Calculated properties

We ran ωB97X-D3(BJ) on gaseous ReI2⁺ (quintet, cation of: rhenium diiodide) and found that its Re(center)–I(ligand) distance is 2.465 Å and its I–Re–I angle is 114 deg.

When gaseous ReI3⁻ (sextet, anion of: rhenium triiodide) is calculated with ωB97X-D3(BJ), the Re(center)–I(ligand) distance is 2.665 Å, the minimum bond angle θ(I–Re–I) is 119 deg and the largest I–Re–I bond angle is 121 deg.